| crystal | theory | remark | electronic dielectric constant | static relative permittivity |
|---|---|---|---|---|
| AlPSiLaOx glass (Al:P:Si:La = 56:24:13:7) | r2SCAN+rVV10 | a learned potential made the glass | 2.63 | 7.21 |
| amorphous Sn37In27Si22Ga14 oxide | r2SCAN+rVV10 | a learned potential made the glass | 3.69 | 12.3 |
| HfLaAlBaOx glass (Hf:La:Al:Ba = 37:31:25:7) | r2SCAN+rVV10 | a learned potential made the glass | 3.86 | 19.5 |
| In–Ge–Se glass (11 at.% In, 19 at.% Ge and 70 at.% Se) | r2SCAN+rVV10 | a learned potential made the glass | 6.98 | 11.3 |
| TaBiSiOx glass (Ta:Bi:Si = 67:17:16) | r2SCAN+rVV10 | a learned potential made the glass | 4.04 | 17.2 |
| Si-Al-Ca-O-N glass (cation ratio Si:Al:Ca = 60:23:17, N/(N+O) = 0.59) | r2SCAN+rVV10 | a learned potential made the glass | 3.45 | 9.18 |
| amorphous Si84B16 oxynitride with 74% N | r2SCAN+rVV10 | a learned potential made the glass | 3.61 | 7.10 |
| BSiAlCaOx glass (B:Si:Al:Ca = 50:36:8:6) | r2SCAN+rVV10 | a learned potential made the glass | 2.21 | 4.57 |
| amorphous Y70Al11Zr10Hf9 oxynitride with 12% N | r2SCAN+rVV10 | a learned potential made the glass | 4.25 | 19.3 |
| TiHfPbOx glass (Ti:Hf:Pb = 61:31:8) | r2SCAN+rVV10 | a learned potential made the glass | 5.13 | 29.9 |
| hafnium silicon oxide glass (Si/(Hf+Si) = 0.38) | r2SCAN+rVV10 | a learned potential made the glass | 3.50 | 14.2 |
| amorphous Zn75Sn16Ge9 oxide | r2SCAN+rVV10 | a learned potential made the glass | 4.10 | 12.7 |
| amorphous Al61La25Zr14 oxide | r2SCAN+rVV10 | a learned potential made the glass | 3.46 | 15.7 |
| TiBiGeOx glass (Ti:Bi:Ge = 50:45:5) | r2SCAN+rVV10 | a learned potential made the glass | 5.35 | 33.8 |
| Si-Zr-O-N glass (cation ratio Si:Zr = 84:16, N/(N+O) = 0.79) | r2SCAN+rVV10 | a learned potential made the glass | 4.28 | 9.97 |
| amorphous Sb33As17Se50 | r2SCAN+rVV10 | a learned potential made the glass | 12.0 | 27.4 |
| amorphous Hf50Si50 oxynitride with 50% N | r2SCAN+rVV10 | a learned potential made the glass | 4.55 | 15.2 |
| Al–Y–O glass (25 at.% Al, 15 at.% Y and 60 at.% O) | r2SCAN+rVV10 | a learned potential made the glass | 3.19 | 11.1 |
| SnSiMgGaOx glass (Sn:Si:Mg:Ga = 56:20:19:5) | r2SCAN+rVV10 | a learned potential made the glass | 3.61 | 12.4 |
| amorphous Si95Mg5 oxynitride with 16% N | r2SCAN+rVV10 | a learned potential made the glass; the cells have voids | 2.44 | 4.73 |
| Ge–Sb–Se glass (15 at.% Ge, 18 at.% Sb and 67 at.% Se) | r2SCAN+rVV10 | a learned potential made the glass | 8.04 | 14.8 |
| TiMgOx glass (Ti:Mg = 51:49) | r2SCAN+rVV10 | a learned potential made the glass | 4.25 | 20.9 |
| As–Sb–Se glass (48 at.% As, 14 at.% Sb and 38 at.% Se) | r2SCAN+rVV10 | a learned potential made the glass | 11.0 | 19.0 |
| Ge–Sb–Se–S glass (10 at.% Ge, 28 at.% Sb, 52 at.% Se and 10 at.% S) | r2SCAN+rVV10 | a learned potential made the glass | 8.20 | 17.9 |
| indium aluminum oxide glass (Al/(In+Al) = 0.34) | r2SCAN+rVV10 | a learned potential made the glass | 3.87 | 13.5 |
| SiTaHfOx glass (Si:Ta:Hf = 37:34:29) | r2SCAN+rVV10 | a learned potential made the glass | 3.22 | 9.30 |
| Ge–Sb–Te–Se glass (28 at.% Ge, 14 at.% Sb, 34 at.% Te and 24 at.% Se) | r2SCAN+rVV10 | a learned potential made the glass | 14.4 | 31.1 |
| SiBAlOx glass (Si:B:Al = 58:32:10) | r2SCAN+rVV10 | a learned potential made the glass | 2.19 | 3.92 |
| amorphous Zn60Ge20W20 oxide | r2SCAN+rVV10 | a learned potential made the glass | 3.79 | 13.2 |
| Si-Ca-B-O-N glass (cation ratio Si:Ca:B = 65:19:16, N/(N+O) = 0.38) | r2SCAN+rVV10 | a learned potential made the glass | 3.00 | 7.51 |
| NbTaTiOx glass (Nb:Ta:Ti = 40:30:30) | r2SCAN+rVV10 | a learned potential made the glass | 4.87 | 25.3 |
| BiTaOx glass (Bi:Ta = 56:44) | r2SCAN+rVV10 | a learned potential made the glass | 4.89 | 29.6 |